| formula | case | functional | remark | initial-state chemical shift of the Si 2p binding energy with respect to the defect-free host, averaged over 3 atoms located 2.5 Å from the center of the defect [eV] | initial-state chemical shift of the Si 2p binding energy with respect to the defect-free host, averaged over 3 atoms located 3.2 Å from the center of the defect [eV] | initial-state chemical shift of the Si 2p binding energy with respect to the defect-free host, averaged over 5 atoms located 3.8 Å from the center of the defect [eV] | Si 2p XPS binding energy shift from the pristine host (initial-state approximation, one atom 4.1 Å away from the defect center) [eV] | initial-state chemical shift of the Si 2p binding energy with respect to the defect-free host, averaged over 4 atoms located 4.2 Å from the center of the defect [eV] | initial-state chemical shift of the Si 2p binding energy with respect to the defect-free host, averaged over 3 atoms located 4.6 Å from the center of the defect [eV] |
|---|---|---|---|---|---|---|---|---|---|
| diamond cubic elemental silicon | pair made of substitutional indium and substitutional carbon, in the q = -1 charge state | DFT (r2SCAN) | such values missed their lab check; one k-point can split like atoms by about 0.3 eV; the frozen core may make Si's shifts 10 to 20% too large | 0.25 | -0.72 | -0.19 | -0.36 | -0.36 | -0.28 |